Simulation summary

r2SCAN+rVV10 predicts that the reaction N-H* + B(OiPr)3 → N-B(OiPr)2* + iPrOH (first ligand exchange) on β-Si<sub>3</sub>N<sub>4</sub>(0001) with respective NH<sub>2</sub> and NH surface densities of 6.0 and 6.0 nm⁻² (lateral cell size 1.50 nm²) has a newly formed B–N bond distance in the final state of 1.42 Å.